MoIr on 4H-SiC(0001); DFT (r2SCAN); interface energy 1.62 J/m²
Nb<sub>3</sub>Al<sub>2</sub>C(110)/Ca<sub>3</sub>SnO(110) interface; r2SCAN+rVV10 with HSE06 band edges (remark: this method failed a lab check: a barrier's change between two metals on one substrate); electron barrier 0.50 eV; hole barrier -0.26 eV
carbon occupying Ge or Si lattice sites at the interface of Si<sub>0.75</sub>Ge<sub>0.25</sub> on (110)-oriented silicon, areal density 1.19 × 10¹⁴ cm⁻²; DFT (r2SCAN) (remark: the alloy is an ordered stand-in); energy relative to the main interface site (in place of Ge, in the interior of Si0.75Ge0.25) 0.05 eV; energy relative to the main interface site (in place of Si, in the interior of Si0.75Ge0.25) 0.13 eV
film of Ti<sub>2</sub>AlC(0001) on CaSO<sub>4</sub>(001); r2SCAN+rVV10 (remark: this method failed a lab check: work of separation); work of separation 1.89 J/m²
Ga in place of Si at the interface of NiSi2(110) on Si(110), 1.59×10¹⁴ per cm²; DFT (r2SCAN) (remark: the reference site may not be converged; an idealized interface; this method failed its lab check); segregation energy (from the interior of Si) -0.99 eV; segregation energy (from the interior of NiSi2) 0.08 eV; partition energy (inside NiSi2 less inside Si) -1.06 eV
film of CuInTe<sub>2</sub>(110) on LuNiSb(110); r2SCAN+rVV10; work of separation 1.73 J/m²; shortest distance across 2.59 Å; interface dipole 0.28 eV
film of Dy<sub>2</sub>O<sub>3</sub>(110) on Cu<sub>3</sub>VS<sub>4</sub>(110); r2SCAN+rVV10; work of separation 1.13 J/m²; shortest distance across 1.84 Å; interface dipole -1.35 eV
film of Ti<sub>3</sub>AlC<sub>2</sub>(0001) on SrTiN<sub>2</sub>(001); r2SCAN+rVV10; shortest distance across 2.10 Å; interface dipole 3.60 eV
film of Ta(110) on Sb<sub>2</sub>Se<sub>3</sub>(100); r2SCAN+rVV10 (remark: this method failed a lab check: work of separation); work of separation 2.57 J/m²
ZnCO<sub>3</sub>(10-14) covered by ZnV<sub>2</sub>O<sub>6</sub>(10-1); r2SCAN+rVV10 with HSE06 band edges; valence offset (film less substrate) -0.08 eV; conduction offset (film less substrate) -2.33 eV
amorphous SiO<sub>2</sub>/largely crystalline HfO<sub>2</sub> with a mixed oxide layer of 75% Al and 25% Sn; r2SCAN with HSE06's opening (remark: a learned potential made the glass); computed slab gap 3.981 eV
film of MgB<sub>7</sub>(010) on AlGaAs<sub>2</sub>(100) [zincblende (110)]; r2SCAN+rVV10; work of separation 2.67 J/m²; shortest distance across 2.11 Å; interface dipole -0.50 eV
Ge/Ga<sub>0.6875</sub>In<sub>0.3125</sub>P grown on Ge(110); HSE06 + SOC; hole barrier from the first layer into the second 0.965 eV; computed first layer's gap 0.716 eV; computed second layer's gap 1.926 eV
film of MgAu(110) on SnS<sub>2</sub>(0001); r2SCAN+rVV10; shortest distance across 2.53 Å; interface dipole -1.17 eV
film of BaHI(001) on ZnAs(100); r2SCAN+rVV10; work of separation 0.18 J/m²; shortest distance across 3.32 Å; interface dipole -0.06 eV
Hf<sub>2</sub>Ni/ZnO(10-10) Schottky junction; r2SCAN with HSE06 band edges (remark: this method failed its lab check); electron barrier -0.47 eV; hole barrier 2.96 eV